compound  symmetry  system  theory  remark  result
ZrIrCo  #74  -  DFT (PBEsol)  -  density of states within about 0.2 eV of the Fermi level 1.115 states/eV per atom
ordered In0.5Al1.5S0.5Te2.5  #8  pressure: 1.5 GPa  DFT-LDA  -  calculated smallest direct gap 0.541 eV
La4SnPbO10  #10  +4.5% uniaxial strain parallel to [010]  DFT (PBEsol)  -  volume 13.8 Å³ per atom
ordered Sn0.125Ge0.125Si0.75  #5  C2 site ordering  rev-vdW-DF2  doubtful: it includes the strain energy of another functional's geometry  energy relative to the I-4 order -1.930 meV/atom